neutral C atom interacting with a neutral Bi atom in vacuum, lowest state found, referenced to the free atoms; scalar-relativistic MP2 (remark: not checked against measurements; lacks spin-orbit coupling, which matters here); energy relative to the separated atoms at R = 1.4 Å 7.523 eV; energy relative to the separated atoms at R = 1.5 Å 3.193 eV; energy relative to the separated atoms at R = 1.6 Å 0.634 eV; energy relative to the separated atoms at R = 1.8 Å -1.622 eV; energy relative to the separated atoms at R = 2 Å -2.559 eV
gas-phase reaction SiBr3 → SiBr2 + Br; PBE0-D3(BJ); d_reactant(Si-Br), leaving ligand 2.213 Å; sum of Wiberg-Mayer bond orders to the leaving ligand 1.01; relaxed force constant (1/compliance constant) of the scissile bond 217 N/m; net charge on the dissociating ligand in the undissociated reactant from Bader analysis -0.65 e; unrelaxed electronic dissociation energy 251 kJ/mol
gaseous C2F5CH=CH2, name: 3,3,4,4,4-pentafluoro-1-butene; r2SCAN-D4//ωB97X-D3(BJ) (remark: this method's mean absolute error is over its lab check's limit); vertical IE 11.01 eV
amorphous InGaZnO4 with a low mass density of 5.53 g cm⁻³, O atom (bonded to 2 Ga and 1 Zn; 3.14 Å from the defect) at interstitial H (charge +1; as a hydroxyl; nearest metals Zn at 2.5 Å, Ga at 2.5 Å, Zn at 2.5 Å, Ga at 2.7 Å and Zn at 3.0 Å); LAK on r2SCAN geometries (remark: such values missed their lab check; a learned potential made the glass); nuclear quadrupole coupling constant C_Q of ¹⁷O 4.86 MHz
GeO2 etching by aqueous HF2⁻ plus NH4⁺ (cluster Ge(OH)3-OGe(OH)3, Ge-O bond broken), 1 M pre-complexed etchant, +3 explicit H2O, associative route; ωB97M-V/SMD//B3LYP-D4 (remark: this method missed its lab check); Gibbs free energy of the reactant complex relative to the separated reactants at 25 °C 16.7 kJ/mol; G(TS1) − G(separated reactants) for Ge–F formation at 25 °C 20.7 kJ/mol; relative Gibbs energy of intermediate 1 (adduct, 25 °C, separated reactants = 0) 3.0 kJ/mol; Gibbs free energy change from the separated reactants to the second intermediate, an adduct, at 25 °C 5.6 kJ/mol; Gibbs free energy of TS3 (Ge-O bond cleavage) relative to the separated reactants at 25 °C 15.2 kJ/mol; Gibbs free energy of the product complex relative to the separated reactants at 25 °C 14.7 kJ/mol
CCC adsorbate on Ni(111); r2SCAN+rVV10//rev-vdW-DF2 (remark: the same calculation in rev-vdW-DF2 missed its lab check); formation energy w.r.t. CH4(g) + H2(g) 5.83 eV
(N2)_i in amorphous In–Ga–Zn–O (In:Ga:Zn = 5:1:6), n-type limit with E_F at the CBM, vs. N2 gas; DD-PBE0 (remark: a learned potential made the glass; not checked against measurements; without dispersion); standard deviation of the energy of formation at charge 0 across sites neighbouring voids 0.30 eV
gaseous MnOCl, name: chlorooxomanganese; ωB97X-D3(BJ); zero-point energy 0.074 eV